Simulation summary

[HSE06 on r2SCAN+rVV10 geometries] monoclinic (P21/c) ZrO2 with Si on 6.25% of the cation sites and Ce on 6.25% of the cation sites, stress-free, one quasi-random Zr28Si2Ce2O64 cell (remark: not checked against measurements; the monoclinic phase is strongly distorted): energy above the polar orthorhombic phase (Pca2_1) = -76.8 meV per formula unit
[HSE06 on r2SCAN+rVV10 geometries] Ga-doped monoclinic Hf0.25Zr0.75O2 (P21/c) with Ga on 6.25% of cation sites and charge-compensating vacancies on 1.56% of O sites, fully relaxed Zr23Hf7Ga2O63 supercell, one special quasi-random structure (remark: not checked against measurements): energy above the polar orthorhombic phase (Pca2_1) = -60.6 meV per formula unit
[DFT-LDA] antipolar orthorhombic Pbca Hf0.5Zr0.5O2 with cation fractions of 3.12% silicon and 3.12% cerium, fully relaxed Hf15Zr15SiCeO64 supercell, one special quasi-random structure (remark: not checked against measurements): energy above the polar orthorhombic phase (Pca2_1) = 3.1 meV per formula unit
[HSE06 on r2SCAN+rVV10 geometries] Mg-Ta co-doped Pbcn Hf0.5Zr0.5O2 (3.12 cat.% Mg, 6.25 cat.% Ta), fully relaxed Zr15Hf14Ta2MgO64 supercell, one special quasi-random structure (remark: not checked against measurements): energy above the polar orthorhombic phase (Pca2_1) = 5.8 meV per formula unit
[r2SCAN meta-GGA] Sr-doped monoclinic Hf0.75Zr0.25O2 (P21/c) with Sr on 6.25% of cation sites and charge-compensating vacancies on 3.12% of O sites, fully relaxed Hf23Zr7Sr2O62 supercell, one special quasi-random structure (remark: not checked against measurements): energy above the polar orthorhombic phase (Pca2_1) = -33.0 meV per formula unit
[DFT-LDA] monoclinic (P21/c) ZrO2 with Al on 12.5% of the cation sites and compensating vacancies on 3.12% of the O sites, with the dopants clustered on neighbouring sites, Zr28Al4O62 supercell, zero stress (remark: not checked against measurements): energy above the polar orthorhombic phase (Pca2_1) = -25.3 meV per formula unit
[HSE06 on r2SCAN+rVV10 geometries] non-polar orthorhombic (Pbcn) HfO2 with Se on 1.56% of the anion sites, Hf32O63Se supercell, zero stress (remark: not checked against measurements): energy above the polar orthorhombic phase (Pca2_1) = -28.4 meV per formula unit
[DFT (PBEsol)] Sr/Ta co-substituted HfO2 (monoclinic, P21/c) with cation fractions of 6.25% and 12.5%, respectively, fully relaxed Hf26Ta4Sr2O64 supercell, one special quasi-random structure (remark: not checked against measurements): energy above the polar orthorhombic phase (Pca2_1) = -69.1 meV per formula unit
[HSE06 on r2SCAN+rVV10 geometries] antipolar orthorhombic (Pbca) HfO2 with Ba on 6.25% of the cation sites and Nb on 12.5% of the cation sites, stress-free, one quasi-random Hf26Nb4Ba2O64 cell (remark: not checked against measurements): energy above the polar orthorhombic phase (Pca2_1) = -15.6 meV per formula unit
[DFT-LDA] Gd:Hf0.75Zr0.25O2 in the antipolar Pbca phase, 12.5 cation% Gd, with compensating V_O on 3.12% of O sites, fully relaxed Hf21Zr7Gd4O62 supercell, one special quasi-random structure (remark: not checked against measurements): energy above the polar orthorhombic phase (Pca2_1) = -0.6 meV per formula unit